Bi2O3 (Pmn21); r2SCAN+rVV10; ρ_calc: 8.35 g/cm3; energy of cohesion: 4.00 eV/atom; vs observed: Bi2O3 (P21/c): cohesive energy = 1735.6 kJ/mol (298 K, standard enthalpy of atomisation); Bi2O3 (α (bismite), P21/c): density = 9.371 g/cm³ (X-ray)
La2ThGeSe3 (Cc); r2SCAN+rVV10; ρ_calc: 7.41 g/cm3; energy above the convex hull of competing phases: 58 meV per atom; energy of cohesion: 5.74 eV/atom
WRe (Pm-3m); DFT (PBE); ρ_calc: 19.72 g/cm3; energy above the convex hull of competing phases: 95 meV per atom; energy of cohesion: 8.02 eV/atom; N(E_F): 0.88 per eV per atom
NaFeIO6 (P312); r2SCAN meta-GGA; ρ_calc: 4.51 g/cm3; energy above the convex hull of competing phases: 10 meV per atom; energy of cohesion: 3.67 eV/atom